Calculated properties

## amorphous phase of InGaZnO₄ (270 K/ps quench), Zn atom (bonded to 6 O; to 4 O without the defect; 2.86 Å from the defect) at interstitial H (charge -1; as H on metal; nearest metals Ga at 1.5 Å, Zn at 2.5 Å, In at 2.6 Å, Zn at 2.9 Å and In at 3.3 Å)
LAK on r2SCAN geometries results
remark: such values missed their lab check; a learned potential made the glass; usually not the lowest form at this charge
⁶⁷Zn quadrupolar coupling constant C_Q: 11.8 MHz

## amorphous In-Ga-Zn-O (In:Ga:Zn = 5:1:6), Zn atom (bonded to 4 O; 2.88 Å from the defect) at an O vacancy holding one H (charge -1; as H on metal; the missing O was bonded to 1 In, 1 Ga and 1 Zn; nearest metals Ga at 1.6 Å, In at 2.2 Å, Zn at 2.9 Å, In at 3.3 Å and In at 3.5 Å)
r2SCAN results
remark: such values missed their lab check; a learned potential made the glass; it may ionize in a larger cell; metals trap two of the electrons, and in HSE06 such forms are almost never as stable as charge +1
⁶⁷Zn quadrupolar coupling constant C_Q: 41.8 MHz
quadrupolar asymmetry parameter ηQ: 0.52